Calculated properties

Q: What does optB86b-vdW give for SiTe in Cmc2$_{1}$?
A: The net moment is 0.00 μB/atom.

Task: estimate the r2SCAN result for Sr$_{3}$PtZn$_{3}$ in C2/m.
Answer: energy of formation -0.45 eV/atom

Q: What does Meep, on r2SCAN+U with the gap of HSE06 give for GdV2O4 in Fddd?
A: The wire-grid extinction ratio at 248 nm is 9.1 dB and the wire-grid transmittance at 248 nm is 70 %.

Q: What does r2SCAN give for Pd$_{5}$TlP in P4/mmm?
A: The spin polarisation of the current, negative for the minority spin is 0.00 %, the lowest plasma frequency of any direction is 3.01 eV, the highest plasma frequency of any direction is 3.70 eV, the resistivity times mean free path is 32.7 10⁻¹⁶ Ω m², the resistivity times mean free path, along the best axis is 23.8 10⁻¹⁶ Ω m² and the resistivity times mean free path, along the worst axis is 40.2 10⁻¹⁶ Ω m².

Q: What does r2SCAN give for the (33-1) surface of MgCd2Te3 in Cc?
A: The surface energy is 0.31 J/m2.

Q: What does r2SCAN give for Cu$_{3}$RuO$_{6}$ in R$\bar{3}$?
A: The bulk modulus is 172 GPa.

Task: estimate the r2SCAN+D4 result for CdSiN$_{2}$ in Pna2$_{1}$.
Answer: density 5.96 g/cm³ and energy above competing phases -3 meV/atom

Task: estimate the r2SCAN, from the optical spectrum result for Bi5O2S5 in C2/m.
Answer: plasma energy of the free electrons 1.78 eV

Task: estimate the HSE06 result for TlPaO$_{3}$ in Pm$\bar{3}$m.
Answer: theoretical least direct gap 4.20 eV

Q: What does r2SCAN give for a (10$\bar{1}$) slab of Ce$_{5}$Nb$_{2}$O$_{12}$ in C2/m?
A: The surface energy is 1.17 J/m2.

Q: What does r2SCAN+rVV10 give for Zn4TlP3 in R-3m?
A: The bulk modulus is 59 GPa.

Q: What does r2SCAN give for a (001) slab of Y$_{2}$Co$_{3}$Al$_{9}$ in Cmcm (spin-restricted)?
A: The surface energy is 1.75 J/m2.

Q: What does r2SCANh give for Tl$_{3}$TaO$_{4}$ in Imm2?
A: The net moment is 0.00 μB/atom.

Task: estimate the r2SCAN result for CaAgSn in Pnma.
Answer: root-mean-square Fermi velocity 5.51 10⁵ m/s

Experimentally, Cu2MgSiS4 (orthorhombic, Pmn21) has a band gap of 3.2 eV and a density of 3.392 g/cm³ (from X-ray cell).
Q: What does r2SCANh give for Cu$_{2}$MgSiS$_{4}$ in I$\bar{4}$2m?
A: The theoretical least direct gap is 2.88 eV, the density is 3.43 g/cm³ and the energy above competing phases is -17 meV/atom.

Task: estimate the r2SCAN result for VO in Pmmn.
Answer: bulk modulus 187 GPa